Calculated properties

crystal; symmetry; system; method; remark; result; measured
WPCl; P6̄m2; -; PBE+D3(BJ); -; electronic density of states near the Fermi level (within about 0.2 eV) 0.652 states/eV per atom; -
germanium monotelluride; -; nanosheet; CHGNet 0.3.0 (machine-learned potential); doubtful; average two-dimensional elastic modulus E2D 29.15 N/m; -
magnesium silver chloride (MgAg₆Cl₈); Fm3̄m; ε_biax = -1.6% in the (110) plane; PBEsol; -; "E_strained − E_unstrained 1.400 meV/atom; ⟨σ∥⟩ (tension positive) -0.646 GPa"; -
titanium monophosphide; P6₃/mmc; -; RPBE; doubtful: it includes the strain energy of another functional's geometry; E_form -1.2 eV per atom; formation enthalpy -283 kJ/mol (hexagonal, 298 K)